DFT results

MgTi2LaC (space group #123) by PET-OMat-S (machine-learned potential) → Voigt–Reuss–Hill shear modulus 37.54 GPa, isotropic Young's modulus in the Voigt–Reuss–Hill (VRH) scheme 97.44 GPa, elastic tensor component C11 149.3 GPa, elastic tensor component C12 76.58 GPa, elastic tensor component C13 23.87 GPa, elastic tensor component C33 176.7 GPa
InGaAl2P2Sb2 (space group P2), +2.4% biaxial strain in the (001) plane by r2SCAN (remark: without LO-TO splitting) → highest-frequency Γ mode without LO–TO splitting 363 cm-1
Ga2AgAsTe2 (space group #119) by mBEEF (remark: doubtful: the gap is so narrow that the bands may be crossed or inverted) → calculated band gap 0.1 eV
InPtHfLi (space group #216) by r2SCAN+rVV10 → E_form -0.8 eV per atom
ScRbO2 (space group #194), -2% uniaxial strain along [1-100] by r2SCAN (remark: without LO-TO splitting) → highest-frequency Γ mode without LO–TO splitting 610 cm-1
SnS2 (space group Pnnm), on the lattice of PbS2 by PET-MAD-S 1.6 (machine-learned potential) → lowest optical phonon frequency at Γ (imaginary shown as negative) -123.5 cm-1
LiAg2Al3O6 (space group C2/m) by r2SCAN → electron effective mass m* 0.61 m₀
GaCd2AgTe4 (space group #121) by PET-OMat-S (machine-learned potential) → Voigt–Reuss–Hill shear modulus 14.58 GPa, isotropic Young's modulus in the Voigt–Reuss–Hill (VRH) scheme 38.65 GPa, elastic tensor component C11 49.38 GPa, elastic tensor component C12 31.35 GPa, elastic tensor component C13 30.94 GPa, elastic tensor component C33 47.04 GPa
Al5Ga2P4As3 (space group #160) by r2SCAN → electron effective mass m* 0.35 m₀
Zr3TiN2 (space group Amm2) by PBEsol → incompressibility 193 GPa
In3Sc2LaTe6 (space group #8) by PET-OMat-S (machine-learned potential) → E_form -0.9 eV per atom
bismuthinite (bismuth sulfide) (space group #62) by PET-OMat-S+D3(BJ) (machine-learned potential) → lowest optical phonon frequency at Γ (imaginary shown as negative) 35.61 cm-1